{"compound": "Ag1 Au3 In1", "space_group": "No. 156", "system": "cadmium replacing indium (Cd(In)), 1/6 substitution", "method": "DFT-PBE", "length of lattice vector a [Å]": 4.606, "cell parameter along the c axis [Å]": 5.719, "mean distance between the dopant and its 11 nearest neighbours [Å]": 3.091, "relative change in volume per atom [%]": -0.192}
{"compound": "Ge5 P6 Si1", "space_group": "No. 8", "method": "PBE+D3(BJ)", "length of lattice vector a [Å]": 14.47, "b-axis length [Å]": 3.657, "cell parameter along the c axis [Å]": 8.980, "mass per unit volume [g/cm^3]": 4.071, "nearest-neighbor distance averaged over all atoms [Å]": 2.344, "∠(a, c) of the conventional cell [degrees]": 97.88}